{"formula": "MgNOSc", "sg": "P4/mmm, No. 123", "case": "[001] axis strained uniaxially by +2.4%", "xc": "LDA", "energy relative to the unstrained structure [meV per atom]": 5.488, "uniaxial stress (tension positive) [GPa]": 7.134}